{"formula": "V2MoMn", "case": "film with its surfaces parallel to the (110) planes, about 8 Å thick", "xc": "PBEsol+DMFT", "largest lasting magnetic moment of any d shell in the paramagnetic regime [μB]": 0.582, "maximum short-time (τ = 0) d-shell moment [μB]": 2.164, "quasiparticle mass enhancement": 1.364}